Calculated properties

[DD-PBE0 on HSE06 geometries] wurtzite GaN (P63mc), Al on Ga's site next to Fe on Ga's site, charge 0, spin 5/2, about C1 symmetry, nucleus: Ga with 4 N at 1.95 Å, 3.2 Å from the atom with the most spin: ⁶⁹Ga quadrupole coupling constant = -1.96 MHz, spin density integrated over the atom's Voronoi cell = 0.010 electrons
[r2SCAN on r2SCAN+rVV10 geometries] Ga2O3 (amorphous), one Ne atom, at one cell's bottleneck, in a ring of 4 Ga and 4 O atoms, centred 1.59 Å from the nearest atom of the undisturbed glass, closest contact Ne to O 2.20 Å (remark: not checked against measurements; a learned potential made the glass): energy barrier for permeation from the gas phase to the highest saddle point on the most favourable path through the glass = 2.52 eV, migration barrier from the lowest-energy site to the highest saddle point on the most favorable path through the glass = 2.31 eV
[r²SCAN] amorphous indium gallium zinc oxide with an atomic ratio of In:Ga:Zn = 5:1:6, Zn atom (bonded to 4 O; 3.17 Å from the defect) at an O vacancy (charge +2; the missing O was bonded to 2 In and 2 Zn; nearest metals Zn at 2.1 Å, In at 2.2 Å, In at 2.3 Å, Zn at 2.4 Å and Zn at 3.2 Å) (remark: not checked against measurements; a learned potential made the glass; without the cell's charged background, about 0.2 eV higher per unit of positive charge; with the core hole its sign may differ): ΔEB(Zn 1s, initial state) with respect to the pristine-film Zn average = 0.36 eV, initial-state chemical shift of the Zn 1s XPS binding energy from the same atom's defect-free value = 0.23 eV
[optB88-vdW//rev-vdW-DF2] reaction NiCp(NO)* → Ni(Cp)* + NO* on Ni-terminated δ-Ni2Si(100) (axes b < a < c) precovered with 2.9 N(CH3)2 per nm², lateral cell area: 1.05 nm² (remark: the same calculation in rev-vdW-DF2 missed its lab check on clean surfaces' barriers; the layer rearranges into a higher form than its reference, and a lower one may exist; an adsorbate's ring lies on the surface, and has nearly left its metal; the barrier may be too high, as the path starts above the reactants' lowest state): Ea from the adsorbed reactant = 0.70 eV